Ti5Ga4 [P6_3/mcm, hexagonal], uniaxial ε_[0001] = +3%, ε⊥ = 0 by DFT (PBEsol) -> density of states within about 0.4 eV of the Fermi level 1.080 states/eV per atom, energy relative to the unstrained cell 7.919 meV/atom, uniaxial stress, positive in tension 5.989 GPa
Ti2ZrNbGe2Si6 [C222, orthorhombic], (010) in-plane biaxial strain of +0.8% by PW91 -> density of states within about 0.4 eV of the Fermi level 0.295 states/eV per atom
Nb2VN3 [P-6m2], +3.6% biaxial strain in the (0001) plane by rSCAN -> density of states within about 0.4 eV of the Fermi level 0.221 states/eV per atom
Pb6O [P-31c, trigonal], -3% biaxial strain parallel to (0001), zero out-of-plane strain by DFT (PBE) -> density of states within about 0.4 eV of the Fermi level 0.445 states/eV per atom, mean in-plane stress, positive in tension -3.080 GPa
Sn2Si3GeSb8 [Pm, monoclinic] by r2SCAN meta-GGA -> density of states within about 0.4 eV of the Fermi level 0.276 states/eV per atom
WTiO4 [Pmn2_1, orthorhombic] by DFT-LDA -> density of states within about 0.4 eV of the Fermi level 0.411 states/eV per atom
CoNiSi4 [R-3m, rhombohedral] by DFT-LDA -> density of states within about 0.4 eV of the Fermi level 0.222 states/eV per atom
HfNb2TiO8 [Cmm2, orthorhombic], (010) in-plane biaxial strain of +3% by DFT (PBEsol) (remark: doubtful: the average over energy may be far from the value at the Fermi level itself, and can even change the other way) -> density of states within about 0.4 eV of the Fermi level 0.483 states/eV per atom